Simulation summary

DFT-LDA run on Ba2SnGeSe4, sheet (remark: doubtful) finished: ionisation energy = 3.36 eV
PET-OMAD-S (machine-learned potential) run on ordered Ga0.5Al0.5Sb in Cm, no. 8, -1% biaxial strain in the (001) plane finished: mean atomic volume = 22.6 Å³/atom